| compound | symmetry | functional | remark | ΔEf [eV atom⁻¹] |
|---|---|---|---|---|
| Cs2Rb2AuI2Br | Cmmm, orthorhombic | optB88-vdW | doubtful: it includes the strain energy of another functional's geometry | -1.53 |
| In2AlP2As | P-3m1, trigonal | RPA@r2SCAN | doubtful: it includes the strain energy of another functional's geometry | -0.17 |
| Sc2AsO2 | I4/mmm, tetragonal | hybrid DFT (HSE06) | doubtful: it includes the strain energy of another functional's geometry | -2.73 |
| BaLaZnIn3 | P3m1, trigonal | MACE-MPA-0 (machine-learned potential) | - | -0.45 |
| double perovskite Ba2ScTaO6 | - | MACE-MPA-0 (machine-learned potential) | - | -3.34 |
| LuTiN2 | R-3m, rhombohedral | hybrid DFT (HSE06) | - | -1.77 |
| ZnY2ScN | P4/mmm, tetragonal | PET-OMAD-S (machine-learned potential) | - | -0.95 |
| TaW5 | Cmmm, orthorhombic | DFT-LDA | - | -0.07 |
| IrGa2 | Fm-3m, cubic | DFT (r2SCAN) | - | -0.44 |
| SrGeSe2 | Cm | vdW-DF-C09 | - | -1.26 |
| LiMoOsIn | F-43m, cubic | DFT (PBEsol) | - | 0.04 |
| SrPtSi3 | I4mm, tetragonal | DFT (r2SCAN) | - | -0.69 |